DFT results

Crystal & Symmetry & Case & Method & Remark & Result \\
\hline
wurtzite gallium nitride & - & vacancy–Ca complex (Vac_Ga–Ca_Ga), net spin 1 μB at charge -1 and 2 μB at charge -2, in a metastable form at charge -2 & HSE06 + one-dimensional multiphonon theory & one charge is never the lowest (negative U); the pair isn't bound at some charges; such values missed their lab check badly, and real capture can be far faster & electron capture cross-section σn at 300 K via direct multiphonon emission, defect charge q = -1 before capture 1.2e-18 cm²; electron capture cross-section σn at 150 K via direct multiphonon emission, defect charge q = -1 before capture 2.9e-21 cm²; electron capture cross-section σn at 450 K via direct multiphonon emission, defect charge q = -1 before capture 1.3e-17 cm²; nonradiative electron capture coefficient at 300 K, direct multiphonon emission, for a center initially in charge state -1 3.1e-11 cm³/s; Ea of the electron capture cross section around 300 K, defect initially in charge state -1 0.18 eV \\
zincblende indium phosphide & F-43m & Ru-on-In substitution, net spin 0 μB at charge +1 and 1 μB at charge 0 & HSE06 + one-dimensional multiphonon theory & other routes probably dominate; such values missed their lab check badly, and real capture can be far faster & direct non-radiative multiphonon capture cross-section for holes at 300 K, defect initially in charge state 0 1.9e-21 cm²; direct non-radiative multiphonon capture cross-section for holes at 150 K, defect initially in charge state 0 7.8e-24 cm²; direct non-radiative multiphonon capture cross-section for holes at 450 K, defect initially in charge state 0 7.3e-20 cm²; nonradiative hole capture coefficient at 300 K, direct multiphonon emission, for a centre initially in charge state 0 2.7e-14 cm³/s; activation energy of the hole capture cross section near 300 K for charge state 0 0.23 eV \\
rutile germanium dioxide & P42/mnm & As-on-Ge substitution, net spin 1 μB at charge 0 and 0 μB at charge -1 & DD-r2SCAN + one-dimensional multiphonon theory with HSE06 coupling & one charge is never the lowest (negative U); near or past the s-wave limit, so it only shows fast capture; such values missed their lab check badly, and real capture can be far faster & electron capture cross-section σn at 300 K via direct multiphonon emission, defect charge q = 0 before capture 2.1e-13 cm² \\
rhombohedral perovskite lanthanum aluminate & - & La vacancy defect, net spin 2 μB at charge -1 and 1 μB at charge -2 & DD-r2SCAN + one-dimensional multiphonon theory with HSE06 coupling & from an extrapolated curve; near or past the s-wave limit, so it only shows fast capture; such values missed their lab check badly, and real capture can be far faster & direct non-radiative multiphonon capture cross-section for holes at 300 K, defect initially in charge state -2 2.3e-13 cm² \\
c-indium oxide & - & vacancy–Ga complex (Vac_In–Ga_In), on the In site with 6 O neighbours at a mean 2.19 Å and the In site with 6 O neighbours at a mean 2.19 Å, net spin 3 μB at charge +2 and 2 μB at charge +1 & HSE06 + one-dimensional multiphonon theory & the same atoms are lower as another defect; the carrier changes its orbital on the way; from an extrapolated curve; other routes probably dominate; such values missed their lab check badly, and real capture can be far faster & electron capture cross-section σn at 300 K via direct multiphonon emission, defect charge q = +2 before capture 7.3e-17 cm²; electron capture cross-section σn at 150 K via direct multiphonon emission, defect charge q = +2 before capture 2.2e-17 cm²; electron capture cross-section σn at 450 K via direct multiphonon emission, defect charge q = +2 before capture 1.7e-16 cm²; nonradiative electron capture coefficient at 300 K, direct multiphonon emission, for a center initially in charge state +2 1.8e-09 cm³/s; Ea of the electron capture cross section around 300 K, defect initially in charge state +2 0.06 eV \\
wurtzite ZnO & P63mc & P on O's site, net spin 1 μB at charge +4 and 0 μB at charge +3 & DD-r2SCAN + one-dimensional multiphonon theory with HSE06 coupling & it has rearranged away from the named sites; one charge is never the lowest (negative U); the same atoms are lower as another defect; an unsure charge correction; one vibration describes it poorly; the repulsion is overstated; such values missed their lab check badly, and real capture can be far faster & direct non-radiative multiphonon capture cross-section for holes at 300 K, defect initially in charge state +3 5.8e-23 cm² \\
beta-gallium oxide & C2/m & S-on-O substitution, on the O site with 3 Ga neighbours at a mean 1.91 Å, net spin 1 μB at charge +1 and 0 μB at charge 0 & HSE06 + one-dimensional multiphonon theory & one charge is never the lowest (negative U); other routes probably dominate; such values missed their lab check badly, and real capture can be far faster & electron capture cross-section σn at 300 K via direct multiphonon emission, defect charge q = +1 before capture 1.6e-22 cm²; electron capture cross-section σn at 150 K via direct multiphonon emission, defect charge q = +1 before capture 5.5e-24 cm²; electron capture cross-section σn at 450 K via direct multiphonon emission, defect charge q = +1 before capture 3.1e-21 cm²; nonradiative electron capture coefficient at 300 K, direct multiphonon emission, for a center initially in charge state +1 3.7e-15 cm³/s; Ea of the electron capture cross section around 300 K, defect initially in charge state +1 0.18 eV \\
rutile titanium dioxide & P42/mnm & vanadium-on-Ti substitution, net spin 1 μB at charge 0 and 2 μB at charge -1 & r2SCAN + one-dimensional multiphonon theory with HSE06 coupling & depends on the cell's size; from an extrapolated curve; such values missed their lab check badly, and real capture can be far faster & electron capture cross-section σn at 300 K via direct multiphonon emission, defect charge q = 0 before capture 2.6e-16 cm² \\